Within PBE0-D3(BJ)//ωB97X-D3(BJ), the gas-phase dissociative electron attachment e⁻ + tBuCOOH → CH3C(CH2)(CH3)C(O)OH⁻ (rearranged) + H (parent molecule: pivalic acid) (remark: not checked against measurements) is found to have a thermochemical threshold energy at 0 K of 1.28 eV. ion-pair production in the gas phase (e + CrOCl2 → CrCl2⁺ + O⁻ + e) was studied in CCSD(T)//ωB97X-D3(BJ) (remark: not checked against measurements; some of this molecule's thresholds have a large triples correction), where its thermochemical threshold energy at 0 K equals 13.26 eV. Within B2GP-PLYP-D3(BJ)//ωB97X-D3(BJ), the gas-phase ion-pair formation e⁻ + SiCl2(NEtMe) → SiCl2⁻ + NEtMe⁺ (rearranged) + e⁻ (remark: not checked against measurements) is found to have a thermochemical threshold energy at 0 K of 6.32 eV. gas-phase negative ion formation via e⁻ + CHF2CF2CH2F → CHF2CFCH2F + F⁻ (parent molecule: 1,1,2,2,3-pentafluoropropane) was studied in B2GP-PLYP-D3(BJ)//ωB97X-D3(BJ) (remark: not checked against measurements), where its thermochemical threshold energy at 0 K equals 1.58 eV. the gas-phase dissociative ionization e⁻ + MgCl(OEt) → MgCl⁺ + OEt + 2 e⁻ was studied in PBE0-D3(BJ)//ωB97X-D3(BJ) (remark: not checked against measurements; a structure keeps a stray imaginary mode), where its thermochemical threshold energy at 0 K equals 11.54 eV. Within B2GP-PLYP-D3(BJ)//ωB97X-D3(BJ), the gas-phase dissociative ionization e⁻ + InMe2(NCO) → InMe2 + NCO⁺ + 2 e⁻ (remark: not checked against measurements) is found to have a thermochemical threshold energy at 0 K of 16.01 eV. the gas-phase ion-pair formation e⁻ + ZnEt(SMe) → ZnEt⁺ + SMe⁻ + e⁻ was studied in B2GP-PLYP-D3(BJ)//ωB97X-D3(BJ) (remark: not checked against measurements), where its thermochemical threshold energy at 0 K equals 8.49 eV. Within PBE0-D3(BJ)//ωB97X-D3(BJ), the gas-phase dissociative electron attachment e⁻ + SiI(NMe2)3 → Si(NMe2)3 + I⁻ (remark: not checked against measurements) is found to have a thermochemical threshold energy at 0 K of 0.58 eV. Within B2GP-PLYP-D3(BJ)//ωB97X-D3(BJ), the gas-phase dissociative ionization e⁻ + TeH(tBu) → Te(tBu)⁺ + H + 2 e⁻ (remark: not checked against measurements) is found to have a thermochemical threshold energy at 0 K of 10.54 eV. the gas-phase ion-pair formation e⁻ + CuH(hfac) → CuH⁺ + hfac⁻ + e⁻ (hfac: hexafluoroacetylacetonato) was studied in ωB97M-V//ωB97X-D3(BJ) (remark: not checked against measurements), where its thermochemical threshold energy at 0 K equals 8.10 eV. Within r²SCAN-D4//ωB97X-D3(BJ), the gas-phase ion-pair formation e⁻ + YCl3(NCMe) → YCl2(NCMe)⁺ + Cl⁻ + e⁻ (NCMe: acetonitrile) (remark: not checked against measurements) is found to have a thermochemical threshold energy at 0 K of 7.25 eV. Within CCSD(T)//ωB97X-D3(BJ), the gas-phase dissociative electron attachment e⁻ + RuMe4 → RuMe3⁻ + CH3 (remark: not checked against measurements) is found to have a thermochemical threshold energy at 0 K of 1.67 eV. Within B2GP-PLYP-D3(BJ)//ωB97X-D3(BJ), gas-phase negative ion formation via e⁻ + HNO → NO + H⁻ (remark: not checked against measurements) is found to have a thermochemical threshold energy at 0 K of 1.33 eV. the gas-phase dissociative electron attachment e⁻ + W(OMe)3 → W(OMe)2⁻ + OCH3 was studied in r²SCAN-D4//ωB97X-D3(BJ) (remark: not checked against measurements), where its thermochemical threshold energy at 0 K equals 3.71 eV. the gas-phase DI channel e⁻ + ZrH3(SH) → 2e⁻ + ZrH2(SH)⁺ + H was studied in CCSD(T)//ωB97X-D3(BJ) (remark: not checked against measurements), where its thermochemical threshold energy at 0 K equals 10.23 eV. the gas-phase dissociative electron attachment e⁻ + MoCp2Me2 → MoCp2Me + CH3⁻ was studied in B2GP-PLYP-D3(BJ)//ωB97X-D3(BJ) (remark: not checked against measurements), where its thermochemical threshold energy at 0 K equals 2.05 eV. Within B2GP-PLYP-D3(BJ)//ωB97X-D3(BJ), the gas-phase dissociative ionization e⁻ + BMeI2 → BMeI + I⁺ + 2 e⁻ (remark: not checked against measurements) is found to have a thermochemical threshold energy at 0 K of 13.76 eV. Within PBE0-D3(BJ)//ωB97X-D3(BJ), the gas-phase dissociative ionization e⁻ + Te(SiMe3) → Te⁺ + SiMe3 + 2 e⁻ (remark: not checked against measurements) is found to have a thermochemical threshold energy at 0 K of 11.92 eV. Within CCSD(T)//ωB97X-D3(BJ), the gas-phase ion-pair formation e⁻ + TeCl(SH) → TeCl⁺ + SH⁻ + e⁻ (remark: not checked against measurements) is found to have a thermochemical threshold energy at 0 K of 8.78 eV. the gas-phase dissociative electron attachment e⁻ + HfO(OH)2 → HfO(OH)⁻ + OH was studied in r²SCAN-D4//ωB97X-D3(BJ) (remark: not checked against measurements), where its thermochemical threshold energy at 0 K equals 3.74 eV. the ionizing collision of an electron with a free C2H5Cl molecule producing CH3CHCl + H⁺ + 2e (parent molecule: chloroethane) was studied in CCSD(T)//ωB97X-D3(BJ), where its thermochemical threshold energy at 0 K equals 17.73 eV. Within PBE0-D3(BJ)//ωB97X-D3(BJ), the gas-phase ion-pair formation e⁻ + SnMe2(OH)2 → SnMe2(OH)⁺ + OH⁻ + e⁻ (remark: not checked against measurements) is found to have a thermochemical threshold energy at 0 K of 8.93 eV. the gas-phase dissociative ionization e⁻ + AcOtBu → CH3C(O)OC(CH3)2 + CH3⁺ + 2 e⁻ (parent molecule: tert-butyl acetate) was studied in r²SCAN-D4//ωB97X-D3(BJ), where its thermochemical threshold energy at 0 K equals 13.45 eV. the gas-phase dissociative electron attachment e⁻ + CBrI → CBr⁻ + I was studied in B2GP-PLYP-D3(BJ)//ωB97X-D3(BJ) (remark: not checked against measurements), where its thermochemical threshold energy at 0 K equals 0.53 eV.